First-principles data

SevenNet-l3i5+D3(BJ) (machine-learned potential) run on δ-GaSe in P6₃mc, isolated sheet, 1-layer finished: cleaving energy = 0.3 J m⁻²
PBE+D3(BJ) run on CaH₂O₂ in P3̄m1, isolated sheet, 3-layer finished: cleaving energy = 0.5 J m⁻²
r2SCAN+rVV10 run on TaWS₄ in Cm, isolated sheet, 2-layer finished: cleaving energy = 0.4 J m⁻²
PET-OMat-S+D3(BJ) (machine-learned potential) run on Zn3CdCl8 in R-3m, sheet, 2 layers finished: cleaving energy = 0.2 J m⁻²